First-principles data

According to r²SCAN+rVV10, the reaction O-[C3H9Si]* + GaCl3 → O-GaCl2* + [C3H9Si]Cl at a full inhibitor layer of (dimethylamino)trimethylsilane (bound by SiMe3(NMe2) + H* → SiC3H9* + C2H7N; 2.8 per nm²), less one molecule per cell, on amorphous SiO2 surface with an OH density of 4.1 nm⁻² (1.45 nm² cell) (remark: one patch of a glass that a learned potential made; the slab has a lower form) has a Bader charge on the reacting O atom in the transition state of -1.52 e, a Bader charge on the reacting Si atom in the transition state of 2.83 e, a Bader charge on the reacting Ga atom in the transition state of 1.75 e and a Bader charge on the reacting Cl atom in the transition state of -0.62 e.